At the HSE06 on r2SCAN+rVV10 geometries level, HfO2:Al (Pca2₁, 12.5% cation-site substitution, 3.12% of O sites vacant for charge balance) ((111) film at 0% biaxial strain, one quasi-random Hf28Al4O62 cell, uniform polarization reversal with oxygen crossing the cation planes, through Pbcm) (remark: a more distorted form of the stress-free polar phase is lower) shows a calculated electronic band gap (at the transition state) of 4.95 eV.
According to HSE06 on r2SCAN+rVV10 geometries, tetragonal (P42/nmc) ZrO2 co-doped with Al on 6.25% and Si on 3.12% of the cation sites, with compensating vacancies on 1.56% of the O sites (stress-free, one quasi-random Zr29Al2SiO63 cell) (remark: not checked against measurements) has a calculated electronic band gap (counting any defect levels) of 5.55 eV.
At the HSE06 on r2SCAN+rVV10 geometries level, ZrO2:Y (Pca2₁, 12.5% cation-site substitution, 3.12% of O sites vacant for charge balance) ((001) film at +2% biaxial strain, one quasi-random Zr28Y4O62 cell, uniform polarization reversal with the polar and spacer layers swapping roles) (remark: a more distorted form of the stress-free polar phase is lower) shows a calculated electronic band gap (at the transition state) of 5.01 eV.
At the LDA level, wurtzite GaN with Mg on 16.7% of the cation sites and Hf on 16.7% of the cation sites ((0001) film at 0% biaxial strain, one quasi-random Ga32Mg8Hf8N48 cell) (remark: the same calculation in HSE06 missed its lab check) shows a calculated electronic band gap (counting any defect levels) of 1.81 eV.
At the HSE06 on r2SCAN+rVV10 geometries level, layered hexagonal phase of AlN containing gallium at 12.5% and yttrium at 12.5% of the cation sites, constrained to stay flat (stress-free, one quasi-random Al36Ga6Y6N48 cell) (remark: this method missed its lab check) shows a calculated electronic band gap (counting any defect levels) of 3.59 eV.
At the PBEsol level, cation-codoped polar orthorhombic Hf0.5Zr0.5O2 containing Al (12.5% of cation sites) and Mo (6.25% of cation sites) (stress-free, one quasi-random Hf13Zr13Al4Mo2O64 cell) (remark: not checked against measurements) shows a calculated electronic band gap (counting any defect levels) of 1.85 eV.
According to PBEsol, a CuInP2S6-type monolayer of CuInP2Se6 (at +1% biaxial strain, relaxed from a polar start, dipole pointing up) (remark: not checked against measurements) has a calculated electronic band gap of 0.96 eV.
At the HSE06 on r2SCAN+rVV10 geometries level, polar orthorhombic (Pca21) Hf0.5Zr0.5O2 (clamped to the polar phase's (011) plane at +3% biaxial strain, in its own lowest orientation, one quasi-random Hf16Zr16O64 cell) (remark: not checked against measurements) shows a calculated electronic band gap of 5.68 eV.
According to r2SCAN+rVV10, Al-doped orthorhombic Pbcn Hf0.75Zr0.25O2 with 6.25% of cation sites doped and charge-compensating O vacancies on 1.56% of O sites (stress-free, one quasi-random Hf23Zr7Al2O63 cell) (remark: not checked against measurements) has a calculated electronic band gap (counting any defect levels) of 4.26 eV.
According to HSE06, polar Pca2₁ Hf0.5Zr0.5O2 with cation-site La and anion-site H fractions of 6.25% and 3.12% respectively (stress-free, one quasi-random Hf15Zr15La2O62H2 cell) (remark: not checked against measurements) has a calculated electronic band gap (counting any defect levels) of 5.57 eV.
According to HSE06 on r2SCAN+rVV10 geometries, polar orthorhombic (Pca21) Hf0.5Zr0.5O2 with S on 6.25% of the anion sites (stress-free, one quasi-random Hf16Zr16O60S4 cell, lowest unconstrained path found for polarization reversal in 32 formula units) has a calculated electronic band gap (at the transition state) of 3.84 eV.
At the HSE06 on r2SCAN+rVV10 geometries level, vacancy-compensated Ga-doped ZrO2 (monoclinic, P21/c) with 12.5% Ga on cation sites and 3.12% vacancies on O sites (clamped to the polar phase's (111) plane at 0% biaxial strain, in its own lowest orientation, one quasi-random Zr28Ga4O62 cell) (remark: not checked against measurements; the monoclinic phase is strongly distorted) shows a calculated electronic band gap (counting any defect levels) of 5.27 eV.
At the HSE06 on r2SCAN+rVV10 geometries level, O-deficient orthorhombic Pca2_1 HfO2 with uncompensated vacancies on 3.12% of the O sites (clamped to the polar phase's (111) plane at +2% biaxial strain, in its own lowest orientation, Hf32O62 cell) (remark: not checked against measurements) shows a calculated electronic band gap (counting any defect levels) of 2.07 eV.
At the PBEsol level, Hf0.5Zr0.5O2:Zn (Pca2₁, 3.12% cation-site substitution, 1.56% of O sites vacant for charge balance) (clamped to the polar phase's (001) plane at -2% biaxial strain, in its own lowest orientation, one quasi-random Zr16Hf15ZnO63 cell) (remark: not checked against measurements) shows a calculated electronic band gap (counting any defect levels) of 3.58 eV.
At the DD-PBE0 on r2SCAN+rVV10 geometries level, (Sr, Ta) co-doped rutile TiO2 with 1 Sr and 2 Ta on Ti sites in 16 formula units (lowest arrangement found, stress-free, space group P1) (remark: not checked against measurements; the rutile cell can't hold a distortion that may lower it) shows a calculated electronic band gap of 3.21 eV.
According to HSE06 on r2SCAN+rVV10 geometries, HfO2:La (Pca2₁, 12.5% cation-site substitution, 3.12% of O sites vacant for charge balance) ((001) film at 0% biaxial strain, one quasi-random Hf28La4O62 cell, uniform polarization reversal with oxygen crossing the cation planes, through Pbcm) (remark: includes an atom's hop to another site) has a calculated electronic band gap (at the transition state) of 4.60 eV.
At the HSE06 on r2SCAN+rVV10 geometries level, rock salt AlN with P on 2.08% of the anion sites (stress-free, Al48PN47 cell) (remark: this method missed its lab check) shows a calculated electronic band gap (counting any defect levels) of 5.10 eV.
At the DD-PBE0 on r2SCAN+rVV10 geometries level, SrZrO3 perovskite with 1 Mg on Zr sites and 1 oxygen vacancy per 8 f.u. (lowest arrangement found, stress-free, space group P1) (remark: not checked against measurements) shows a calculated electronic band gap of 5.02 eV.
According to r2SCAN, yttrium and molybdenum co-doped tetragonal-phase HfO2 (P42/nmc), at 12.5% and 6.25% of cation sites, respectively (stress-free, one quasi-random Hf26Y4Mo2O64 cell) (remark: not checked against measurements; the tetragonal cell is distorted, and is tetragonal only on average) has a calculated electronic band gap (counting any defect levels) of 2.56 eV.
At the HSE06 on r2SCAN+rVV10 geometries level, cation-codoped polar orthorhombic HfO2 containing Ca (6.25% of cation sites) and W (6.25% of cation sites) (stress-free, one quasi-random Hf28Ca2W2O64 cell) (remark: not checked against measurements) shows a calculated electronic band gap (counting any defect levels) of 3.94 eV.
At the HSE06 on r2SCAN+rVV10 geometries level, polar orthorhombic (Pca21) ZrO2 with N on 1.56% of the anion sites and F on 1.56% of the anion sites (stress-free, Zr32O62NF cell, uniform polarization reversal with oxygen crossing the cation planes, through Pbcm) shows a calculated electronic band gap (at the transition state) of 5.08 eV.
According to HSE06 on r2SCAN+rVV10 geometries, vacancy-compensated Lu-doped HfO2 (monoclinic, P21/c) with 6.25% Lu on cation sites and 1.56% vacancies on O sites (clamped to the polar phase's (001) plane at +2% biaxial strain, in its own lowest orientation, one quasi-random Hf30Lu2O63 cell) (remark: not checked against measurements) has a calculated electronic band gap (counting any defect levels) of 5.13 eV.
At the LDA level, antipolar orthorhombic Pbca Hf0.5Zr0.5O2 with a gadolinium cation fraction of 6.25% and a compensating oxygen-vacancy concentration of 1.56% of O sites (clamped to the polar phase's (001) plane at +2% biaxial strain, in its own lowest orientation, one quasi-random Hf15Zr15Gd2O63 cell) (remark: not checked against measurements; 4f levels left out) shows a calculated electronic band gap (counting any defect levels) of 3.48 eV.
According to HSE06 on r2SCAN+rVV10 geometries, monoclinic (P21/c) Hf0.5Zr0.5O2 with Ho on 18.8% of the cation sites and compensating vacancies on 4.69% of the O sites (stress-free, one quasi-random Hf13Zr13Ho6O61 cell) (remark: not checked against measurements; 4f levels left out) has a calculated electronic band gap (counting any defect levels) of 5.21 eV.
According to HSE06 on r2SCAN+rVV10 geometries, tetragonal (P42/nmc) Hf0.25Zr0.75O2 with Al on 6.25% of the cation sites and compensating vacancies on 1.56% of the O sites (stress-free, one quasi-random Zr23Hf7Al2O63 cell) (remark: not checked against measurements) has a calculated electronic band gap (counting any defect levels) of 5.48 eV.
At the HSE06 on r2SCAN+rVV10 geometries level, Hf0.5Zr0.5O2:Sc (Pca2₁, 12.5% cation-site substitution, 3.12% of O sites vacant for charge balance) (clamped to the polar phase's (111) plane at +2% biaxial strain, in its own lowest orientation, one quasi-random Hf14Zr14Sc4O62 cell) (remark: not checked against measurements; the best-oriented polar phase is strongly distorted) shows a calculated electronic band gap (counting any defect levels) of 5.24 eV.